Calculated properties

compound & system & method & remark & result \\
\hline
reaction RhF5* → RhF4* + F* on Si-terminated MnP-type RhSi(011) (axes b < a < c) precovered with 7.6 F per nm² & 1.58 nm² cell & optB88-vdW//rev-vdW-DF2 & the same calculation in rev-vdW-DF2 missed its lab check on clean surfaces' barriers; the surface itself rearranges; an adsorbed state may be short-lived; the layer rearranges into a higher form than its reference, and a lower one may exist; the search may have missed a lower arrangement of the layer & reverse reaction barrier with respect to separately adsorbed products 3.48 eV \\
the reaction CHC* → C2* + H* on Al/Rh-terminated RhAl(110) precovered with 15.8 Al per nm² & 1.01 nm² cell & optB88-vdW//rev-vdW-DF2 & the same calculation in rev-vdW-DF2 missed its lab check on clean surfaces' barriers; the surface itself rearranges & reverse reaction barrier with respect to separately adsorbed products 0.98 eV; ΔE$_{TS}$ relative to the clean surface (gas-phase reference for both) 0.46 eV \\
dissociation of adsorbed NiCl$_2$ into adsorbed NiCl and Cl on CH$_3$-precovered Al/Ni-terminated NiAl(110) (7.5 CH$_3$/nm²) & 0.94 nm² cell & optB88-vdW//rev-vdW-DF2 & the same calculation in rev-vdW-DF2 missed its lab check on clean surfaces' barriers; the layer rearranges into a lower form than its reference; an adsorbed state may be short-lived; the layer has a lower arrangement that the search missed; the saddle has no imaginary mode on a rigid slab; the layer rearranges into a higher form than its reference, and a lower one may exist; the barrier may be too low, as DFT didn't follow the whole path & reverse reaction barrier with respect to separately adsorbed products 1.54 eV \\
elementary step Si$_3$H$_8$(ads) → SiH$_3$SiH$_2$SiH$_2$(ads) + H(ads) on PF$_3$-precovered (2.9 nm⁻²) δ-Ni$_2$Si(100) with Ni termination, indexed in the b < a < c setting & 1.05 nm² cell & optB88-vdW//rev-vdW-DF2 & the same calculation in rev-vdW-DF2 missed its lab check on clean surfaces' barriers; the layer rearranges into a higher form than its reference, and a lower one may exist; an adsorbate has partly split & reverse reaction barrier with respect to separately adsorbed products 0.22 eV \\